Calculated properties

DFT-PBEsol run on Cu [Fm-3m], solute Ag on the (111) surface, unreconstructed, with the A step (close-packed, with a square microfacet), on the vicinal (557) surface with terraces 12.4 Å wide, one Ag per 7.6 Å of step, with Ag attached to the step as an adatom (remark: converged only to about 0.04 eV) finished: change in work function (Φ − Φ_clean) = -0.15 eV
DFT-PBEsol run on elemental ruthenium (Ru) [#194], silicon as a solute on the (0001) face, close-packed A step with fourfold microfacet, stepped (01-19) without reconstruction (A and B steps alternate, average terrace width 10.5 Å), substitutional Si_Ru in the step-edge row, 8.1 Å of step per Si (remark: converged only to about 0.04 eV) finished: change in work function (Φ − Φ_clean) = 0.02 eV
DFT-PBEsol run on Pd [Fm-3m], solute Cd on the (111) surface, unreconstructed, with the B step (close-packed, with a triangular microfacet), on the vicinal (332) surface with terraces 12.7 Å wide, one Cd per 8.2 Å of step, with Cd in place of a top-layer Pd atom at the step's foot (remark: converged only to about 0.04 eV) finished: change in work function (Φ − Φ_clean) = 0.01 eV
DFT-PBEsol run on Ni [Fm-3m], solute Ag on the (111) surface, unreconstructed, with the A step (close-packed, with a square microfacet), on the vicinal (557) surface with terraces 12.0 Å wide, one Ag per 7.3 Å of step, with Ag attached to the step as an adatom (remark: converged only to about 0.04 eV) finished: change in work function (Φ − Φ_clean) = -0.20 eV